## GaAs0.75Sb0.25/In0.5Ga0.5P0.8125Sb0.1875 on GaAs(001)
HSE06 + SOC results
conduction band lineup (second layer measured from the first layer): 0.0418 eV
valence band lineup (first layer measured from the second layer): 0.342 eV
theoretical E_g(first layer): 0.941 eV
theoretical E_g(second layer): 1.33 eV

## interface of magnesium telluride with indium antimonide (substrate: MgTe(110))
HSE06 + SOC results
remark: this method failed a lab check: barrier for electrons
conduction band lineup (second layer measured from the first layer): -1.26 eV

## interface of Si0.6875Ge0.3125 with silicon (substrate: Si(001))
HSE06 + SOC results
conduction band lineup (second layer measured from the first layer): -0.0993 eV
valence band lineup (first layer measured from the second layer): 0.326 eV
theoretical E_g(first layer): 0.896 eV
theoretical E_g(second layer): 1.12 eV

## interface of In0.125Al0.6875Ga0.1875P with Al0.875Ga0.125As0.75P0.25 (substrate: In0.25Ga0.75P(001))
HSE06 + SOC results
conduction band lineup (second layer measured from the first layer): 0.0767 eV
valence band lineup (first layer measured from the second layer): -0.317 eV
theoretical E_g(first layer): 2.14 eV
theoretical E_g(second layer): 1.90 eV

## In0.75Al0.25P/GaAs on GaAs(001)
HSE06 + SOC results
conduction band lineup (second layer measured from the first layer): -0.201 eV
valence band lineup (first layer measured from the second layer): -0.497 eV
theoretical E_g(first layer): 2.00 eV
theoretical E_g(second layer): 1.30 eV

## interface of indium phosphide with GaAs0.4375Sb0.5625 (substrate: InP(001))
HSE06 + SOC results
conduction band lineup (second layer measured from the first layer): 0.180 eV
valence band lineup (first layer measured from the second layer): -0.872 eV
theoretical E_g(first layer): 1.38 eV
theoretical E_g(second layer): 0.693 eV

## Hg0.3125Zn0.6875Se/MgS0.625Te0.375 on InP(001)
HSE06 + SOC results
conduction band lineup (second layer measured from the first layer): 1.41 eV
valence band lineup (first layer measured from the second layer): 0.112 eV
theoretical E_g(first layer): 1.21 eV
theoretical E_g(second layer): 2.73 eV

## In0.4375Ga0.5625Sb/In0.75Al0.25As0.4375Sb0.5625 on GaSb(001)
HSE06 + SOC results
conduction band lineup (second layer measured from the first layer): -0.190 eV
valence band lineup (first layer measured from the second layer): 0.362 eV
theoretical E_g(first layer): 0.326 eV
theoretical E_g(second layer): 0.497 eV

## interface of gallium nitride with Al0.5Ga0.5N (substrate: GaN(0001))
HSE06 + SOC results
conduction band lineup (second layer measured from the first layer): 0.559 eV
theoretical E_g(first layer): 3.22 eV
theoretical E_g(second layer): 4.12 eV

## interface of La0.5Y0.5Al0.5In0.5O3 with silver niobate (substrate: NdGaO3(001))
a dielectric-dependent hybrid + SOC results
remark: this method failed a lab check: barrier for electrons
conduction band lineup (second layer measured from the first layer): -3.05 eV

## GaN/In0.25Ga0.75N on In0.25Ga0.75N(0001)
HSE06 + SOC results
conduction band lineup (second layer measured from the first layer): -0.497 eV
theoretical E_g(first layer): 2.83 eV
theoretical E_g(second layer): 2.26 eV

## Sr0.5Pb0.5SnO3/Ba0.5Sr0.5Zr0.75Sn0.25O3 on SrHf0.75Ti0.25O3(001)
a dielectric-dependent hybrid + SOC results
remark: this method failed a lab check: barrier for electrons
conduction band lineup (second layer measured from the first layer): 1.83 eV

## interface of Zn0.1875Cd0.8125Se with Cd0.5Mg0.5S0.3125Se0.3125Te0.375 (substrate: GaSb(001))
HSE06 + SOC results
conduction band lineup (second layer measured from the first layer): 0.549 eV
valence band lineup (first layer measured from the second layer): -0.121 eV
theoretical E_g(first layer): 1.44 eV
theoretical E_g(second layer): 1.87 eV

## interface of In0.125Ga0.875P with In0.5Al0.125Ga0.375P (substrate: GaAs(001))
HSE06 + SOC results
conduction band lineup (second layer measured from the first layer): 0.116 eV
valence band lineup (first layer measured from the second layer): 0.173 eV
theoretical E_g(first layer): 1.77 eV
theoretical E_g(second layer): 2.05 eV

## SrSnO3/KTaO3 on LaAl0.25Sc0.75O3(001)
a dielectric-dependent hybrid + SOC results
remark: this method failed a lab check: barrier for electrons
conduction band lineup (second layer measured from the first layer): -0.324 eV

## interface of indium phosphide with In0.5625Al0.4375As0.5P0.5 (substrate: AlAs0.9375Sb0.0625(110))
HSE06 + SOC results
conduction band lineup (second layer measured from the first layer): 0.301 eV
valence band lineup (first layer measured from the second layer): 0.0768 eV
theoretical E_g(first layer): 1.40 eV
theoretical E_g(second layer): 1.78 eV